PET-OMat-S (machine-learned potential) run on Mo-Co compound Mo2Co (I4/mcm), (101) surface, film thickness 5.5 Å finished: surface energy = 2.88 J/m²
PBE run on GaAlNAs (P3m1), cadmium on the aluminum site, ε_biaxial = -1%, strain plane (0001) in the ordered-cell basis, doping level 1/9 finished: density of states within about 0.4 eV of the Fermi level = 0.167 states/eV per atom
PBE+D3 run on aluminum arsenide (Pa-3), neutral missing aluminum atom, 32-atom simulation cell, Al-rich chemical potentials (remark: doubtful: it includes the strain energy of another functional's geometry) finished: formation energy = 2.74 eV
PBE run on aluminum scandium nitride (AlSc2N3) (I4/mmm), (001) surface, film thickness 6.5 Å finished: computed smallest direct gap = 0.795 eV
LDA run on FeNiB (Ima2), (010) surface, 7.5 Å film finished: density of states within about 0.2 eV of the Fermi level = 0.859 states/eV per atom, spin polarisation near the Fermi level = -50.61 %, largest spin moment on one atom = 2.702 μB
PBE+D3(BJ) run on 1T-SnSe2 (P-3m1), sheet, 3 layers finished: cleavage energy = 0.38 J/m²
LAK run on Hf4C3N (Pm-3m), Se substituting for C, 1 in 12 (remark: doubtful: the k-mesh, or the interpolation on it, may be too coarse) finished: density of states within about 0.4 eV of the Fermi level = 0.167 states/eV per atom
LDA run on Pt4SSe3Te4 (P3m1), neutral copper in an interstitial position, 36-atom simulation cell finished: density of states within about 0.4 eV of the Fermi level = 0.374 states/eV per atom